open-framework Si (Si24) (#63), under +3.38% shear between [010] and [100]
functional: r²SCAN
E(ε) − E(0): 4.144 meV atom⁻¹
shear stress: 1.813 GPa

trigonal Ba2CoZnO2S2 (#156), +2.4% (0001) biaxial strain
functional: MACE-MPA-0 (machine-learned potential)
E(ε) − E(0): 7.527 meV atom⁻¹
average in-plane normal stress (+ tensile, − compressive): 2.204 GPa

cubic Cr3Co (#223), uniaxial strain ∥ [001]: +1.6%, transverse dimensions constant
functional: MEAM (force field)
E(ε) − E(0): 3.691 meV atom⁻¹
uniaxial stress σ (positive in tension): 5.871 GPa

orthorhombic Ti2Mo5Co (#47), +1% strain applied along the [100] axis
functional: PET-OMat-S (machine-learned potential)
E(ε) − E(0): 1.100 meV atom⁻¹
uniaxial stress σ (positive in tension): 2.296 GPa

orthorhombic PdNiPtSi2 (#26), ε_biax = +2.4% in the (100) plane, all other strains zero
functional: SevenNet-0 (machine-learned potential)
remark: doubtful: it relaxed to a cell whose proportions differ from the given one's by over 8%
E(ε) − E(0): 19.09 meV atom⁻¹
average in-plane normal stress (+ tensile, − compressive): 9.002 GPa

α-PbO2 (Pbcn), -2.4% uniaxial strain along [100], other dimensions held
functional: LDA
remark: doubtful: it relaxed to a cell whose proportions differ from the given one's by over 8%
E(ε) − E(0): 6.899 meV atom⁻¹
uniaxial stress σ (positive in tension): -7.184 GPa

tetragonal Pd6AuCu (#123), +1.2% strain applied along the [001] axis
functional: EAM (force field)
E(ε) − E(0): 0.474 meV atom⁻¹
uniaxial stress σ (positive in tension): 0.873 GPa

rhombohedral ZnIn4P4Se (#160), +2.4% (0001) biaxial strain
functional: PET-OMat-S (machine-learned potential)
E(ε) − E(0): 10.89 meV atom⁻¹
average in-plane normal stress (+ tensile, − compressive): 2.732 GPa

scheelite ZrGeO4, ε_biax = -1.5% in the (001) plane, all other strains zero
functional: PET-OMat-S (machine-learned potential)
E(ε) − E(0): 8.469 meV atom⁻¹
average in-plane normal stress (+ tensile, − compressive): -8.690 GPa

orthorhombic perovskite BaTiO3, under +1.8% shear between [001] and [010]
functional: PBEsol+D3(BJ)-ATM
E(ε) − E(0): 0.440 meV atom⁻¹
shear stress: 0.702 GPa

α-Sn (#227), under +1.5% shear between [001] and [110]
functional: MACE-MPA-0 (machine-learned potential)
E(ε) − E(0): 0.304 meV atom⁻¹
shear stress: 0.181 GPa

monoclinic MgZnSSe (#6), ε_biax = +1.6% in the (001) plane, all other strains zero
functional: PET-MAD-S 1.6+D3(BJ) (machine-learned potential)
E(ε) − E(0): 5.030 meV atom⁻¹
average in-plane normal stress (+ tensile, − compressive): 2.177 GPa

monoclinic Ba2Ag2Zn4GaPb (#5), -0.8% strain applied along the [010] axis
functional: PET-OMAD-S (machine-learned potential)
E(ε) − E(0): 0.188 meV atom⁻¹
uniaxial stress σ (positive in tension): -0.306 GPa

Mg4La2AuAg (Amm2), +3.6% biaxial strain in the (010) plane
functional: PET-MAD-S 1.6 (machine-learned potential)
E(ε) − E(0): 9.169 meV atom⁻¹
average in-plane normal stress (+ tensile, − compressive): 1.356 GPa

CoPtCu5 (Cm), +1% biaxial strain in the (001) plane
functional: EAM (force field)
E(ε) − E(0): 1.855 meV atom⁻¹
average in-plane normal stress (+ tensile, − compressive): 2.477 GPa

YCo5 (P6/mmm), +0.75% shear strain between [11-20] and [1-100]
functional: PET-OMat-S (machine-learned potential)
E(ε) − E(0): 0.114 meV atom⁻¹
shear stress: 0.359 GPa

TiSn2Se6, isolated sheet, +4% in-plane biaxial strain
functional: PET-OMat-S (machine-learned potential)
E(ε) − E(0): 25.26 meV atom⁻¹
avg. in-plane σ2D (tension > 0): 2.212 N/m

delta-Al3Ni2 (#164), under +0.75% shear between [1-100] and [0001]
functional: MACE-MPA-0 (machine-learned potential)
E(ε) − E(0): 0.214 meV atom⁻¹
shear stress: 0.663 GPa

CdHgZn2S4 (I-42m), -1% uniaxial strain along [001]
functional: Stillinger-Weber (force field)
E(ε) − E(0): 0.479 meV atom⁻¹
uniaxial stress σ (positive in tension): -0.680 GPa

tetragonal YBiO4 (#141), -0.8% (001) biaxial strain
functional: r²SCAN
E(ε) − E(0): 1.425 meV atom⁻¹
average in-plane normal stress (+ tensile, − compressive): -1.582 GPa

monoclinic AlGa3Te3Se (#8), -1% (001) biaxial strain
functional: r2SCAN+D3(BJ)
E(ε) − E(0): 2.048 meV atom⁻¹
average in-plane normal stress (+ tensile, − compressive): -1.082 GPa

rhombohedral Co4Ag3 (#166), -0.75% strain applied along the [11-20] axis
functional: PET-OMat-S (machine-learned potential)
E(ε) − E(0): 0.375 meV atom⁻¹
uniaxial stress σ (positive in tension): -1.199 GPa

monoclinic Mg2PbZnTe4 (#6), +0.5% strain applied along the [100] axis
functional: PET-MAD-S 1.6 (machine-learned potential)
E(ε) − E(0): 0.079 meV atom⁻¹
uniaxial stress σ (positive in tension): 0.154 GPa

SiO2 (P212121), +0.5% biaxial strain in the (001) plane
functional: non-SCC DFTB (tight binding)
E(ε) − E(0): 0.090 meV atom⁻¹
average in-plane normal stress (+ tensile, − compressive): 0.222 GPa

In4GaSb5 (I-4), +4.5% shear strain between [001] and [100]
functional: PBEsol
E(ε) − E(0): 5.737 meV atom⁻¹
shear stress: 1.271 GPa

Ba5ZnCd5 (Amm2), +2% biaxial strain in the (001) plane
functional: SevenNet-0 (machine-learned potential)
E(ε) − E(0): 2.198 meV atom⁻¹
average in-plane normal stress (+ tensile, − compressive): 0.473 GPa

N-Nb2O5, +1.5% (100) biaxial strain
functional: r2SCAN+rVV10
E(ε) − E(0): 5.072 meV atom⁻¹
average in-plane normal stress (+ tensile, − compressive): 3.843 GPa

C4H5NO4S (P-1), +3% biaxial strain in the (001) plane
functional: r2SCAN+D3(BJ)
E(ε) − E(0): 1.096 meV atom⁻¹
average in-plane normal stress (+ tensile, − compressive): 0.515 GPa

orthorhombic MnFePtNi5 (#38), +2% strain applied along the [100] axis
functional: PET-OMat-S (machine-learned potential)
E(ε) − E(0): 2.241 meV atom⁻¹
uniaxial stress σ (positive in tension): 3.080 GPa

monoclinic Sc4SbTe4 (#12), +1% strain applied along the [001] axis
functional: PET-OMAD-S (machine-learned potential)
E(ε) − E(0): 0.394 meV atom⁻¹
uniaxial stress σ (positive in tension): 0.483 GPa

monoclinic Ba2LaNbO6 (#12), under +4.5% shear between [010] and [100]
functional: PBEsol
E(ε) − E(0): 3.070 meV atom⁻¹
shear stress: 1.532 GPa

tetragonal InGa2 (#139), +1% strain applied along the [100] axis
functional: HSEsol
remark: doubtful: differences from other cells or methods may come from unequal k-meshes, smearings or other settings
E(ε) − E(0): 0.473 meV atom⁻¹
uniaxial stress σ (positive in tension): -0.110 GPa